Computed values

Within DD-r2SCANH with spin-orbit coupling, Ga2SiS (I-42d) is found to have a DD-r²SCANH direct–fundamental gap difference E_g,dir − E_g of 0.21 eV.
Within DD-r2SCANH with spin-orbit coupling, Ga3CuAs2Se2 (P-4m2) is found to have a DD-r²SCANH direct–fundamental gap difference E_g,dir − E_g of 0.00 eV.
BaMg2Si2O7 (C2/c) was studied in DD-r2SCANH with spin-orbit coupling, where its DD-r²SCANH direct–fundamental gap difference E_g,dir − E_g equals 0.11 eV.
SbSiTe3 (R-3) was studied in DD-r2SCANH with spin-orbit coupling, where its DD-r²SCANH direct–fundamental gap difference E_g,dir − E_g equals 0.00 eV.
CuGeON (Pmc2_1) was studied in DD-r2SCANH with spin-orbit coupling, where its DD-r²SCANH direct–fundamental gap difference E_g,dir − E_g equals 0.29 eV.
Within DD-r2SCANH with spin-orbit coupling, ScCuS2 (P3m1) is found to have a DD-r²SCANH direct–fundamental gap difference E_g,dir − E_g of 0.70 eV.
Mg2Si2As3P (C2) was studied in DD-r2SCANH with spin-orbit coupling, where its DD-r²SCANH direct–fundamental gap difference E_g,dir − E_g equals 0.00 eV.
Within DD-r2SCANH, Al2CO (R-3m) is found to have a DD-r²SCANH direct–fundamental gap difference E_g,dir − E_g of 0.00 eV.
Within DD-r2SCANH with spin-orbit coupling, ordered Sb2Te1.5Se1.5 (P2_1/m) is found to have a DD-r²SCANH direct–fundamental gap difference E_g,dir − E_g of 0.09 eV.
Within DD-r2SCANH with spin-orbit coupling, SnCa3Te4 (R-3m) is found to have a DD-r²SCANH direct–fundamental gap difference E_g,dir − E_g of 0.00 eV.
Be2GeSiN4 (I-4) was studied in DD-r2SCANH with spin-orbit coupling, where its DD-r²SCANH direct–fundamental gap difference E_g,dir − E_g equals 0.13 eV.
SrSiN2 (P2_1/c) was studied in DD-r2SCANH with spin-orbit coupling, where its DD-r²SCANH direct–fundamental gap difference E_g,dir − E_g equals 0.15 eV.
NbMg2N3 (C2/c) was studied in DD-r2SCANH with spin-orbit coupling, where its DD-r²SCANH direct–fundamental gap difference E_g,dir − E_g equals 0.70 eV.
Within DD-r2SCANH with spin-orbit coupling, Ga2HgSe3 (P2_1/m) is found to have a DD-r²SCANH direct–fundamental gap difference E_g,dir − E_g of 0.00 eV.
Within DD-r2SCANH with spin-orbit coupling, ZnCdMg2S4 (I-42m) is found to have a DD-r²SCANH direct–fundamental gap difference E_g,dir − E_g of 0.00 eV.
Within DD-r2SCANH with spin-orbit coupling, Nb2SrO4 (Pbcm) is found to have a DD-r²SCANH direct–fundamental gap difference E_g,dir − E_g of 0.32 eV.
Within DD-r2SCANH with spin-orbit coupling, ReSr2LiO6 (I4/m) is found to have a DD-r²SCANH direct–fundamental gap difference E_g,dir − E_g of 0.02 eV.
Within DD-r2SCANH, Ti2ON2 (P1) is found to have a DD-r²SCANH direct–fundamental gap difference E_g,dir − E_g of 0.00 eV.
Within DD-r2SCANH with spin-orbit coupling, Al4ZnAs4Se (R3m) is found to have a DD-r²SCANH direct–fundamental gap difference E_g,dir − E_g of 0.43 eV.
Within DD-r2SCANH with spin-orbit coupling, SnMg2GeP4 (I-4) is found to have a DD-r²SCANH direct–fundamental gap difference E_g,dir − E_g of 0.00 eV.
Ca2YSbO6 (P21/c) was studied in DD-r2SCANH with spin-orbit coupling, where its DD-r²SCANH direct–fundamental gap difference E_g,dir − E_g equals 0.26 eV.
AuK3Te (Cmcm) was studied in DD-r2SCANH with spin-orbit coupling, where its DD-r²SCANH direct–fundamental gap difference E_g,dir − E_g equals 0.00 eV.
zinc blende GaP (F-43m) was studied in DD-r2SCANH with spin-orbit coupling, where its DD-r²SCANH direct–fundamental gap difference E_g,dir − E_g equals 0.58 eV.
Within DD-r2SCANH with spin-orbit coupling, SnMg2SiN4 (I-42m) is found to have a DD-r²SCANH direct–fundamental gap difference E_g,dir − E_g of 0.51 eV.
Within DD-r2SCANH with spin-orbit coupling, ordered Ga0.2Al0.8Sb (Imm2) is found to have a DD-r²SCANH direct–fundamental gap difference E_g,dir − E_g of 0.28 eV.
Within DD-r2SCANH with spin-orbit coupling, Ta2SbO6F (Imma) is found to have a DD-r²SCANH direct–fundamental gap difference E_g,dir − E_g of 0.24 eV.
TiBa2O4 (P2_1/c) was studied in DD-r2SCANH with spin-orbit coupling, where its DD-r²SCANH direct–fundamental gap difference E_g,dir − E_g equals 0.13 eV.
Within DD-r2SCANH with spin-orbit coupling, ZnYPO (R-3m) is found to have a DD-r²SCANH direct–fundamental gap difference E_g,dir − E_g of 0.06 eV.
Within DD-r2SCANH with spin-orbit coupling, CaBi4O9 (P2/c) is found to have a DD-r²SCANH direct–fundamental gap difference E_g,dir − E_g of 0.21 eV.
Within DD-r2SCANH with spin-orbit coupling, Al3CuAs2Se2 (P-4m2) is found to have a DD-r²SCANH direct–fundamental gap difference E_g,dir − E_g of 0.00 eV.
ScCuSeS (P3m1) was studied in DD-r2SCANH with spin-orbit coupling, where its DD-r²SCANH direct–fundamental gap difference E_g,dir − E_g equals 0.55 eV.
BiLaO2I2 (P4mm) was studied in DD-r2SCANH with spin-orbit coupling, where its DD-r²SCANH direct–fundamental gap difference E_g,dir − E_g equals 0.22 eV.